r2SCAN predicts that OsSbTe (space group #14) has a rms displacement along one axis at 298 K (Os) of 0.053 Å, a rms displacement along one axis at 298 K (Sb) of 0.061 Å and a rms displacement along one axis at 298 K (Te) of 0.059 Å.

r2SCAN gives full-Heusler Ni2MnSn a rms displacement along one axis at 298 K (Ni) of 0.112 Å, a rms displacement along one axis at 298 K (Mn) of 0.089 Å and a rms displacement along one axis at 298 K (Sn) of 0.093 Å.